Calculated properties

- Y2RhGa (space group Fm-3m): r2SCAN cell volume per atom 21.4 Å³ per atom
- Zn16TaNb7N24 (space group Pm): r2SCANh net spin moment 0.00 μB/atom
- SrCaGe(1 0 0) (space group No. 129): r2SCAN E_surf 0.62 J/m²
- SnSb12O20 (space group No. 197): HSE06 theoretical bandgap 3.13 eV
- TaTeS (space group No. 11): r2SCAN cell volume per atom 24.8 Å³ per atom
- CuAs2O6(0 0 1) (space group No. 12): r2SCAN+U+rVV10 (remark: may be polar) E_surf 1.56 J/m²
- Sr2NiWO6 (strontium nickel tungstate) (space group No. 87): r2SCAN shear modulus 60 GPa, Young's modulus E 159 GPa
- CaLu2O4 (space group No. 62): r2SCAN+rVV10 ΔHf -3.71 eV/atom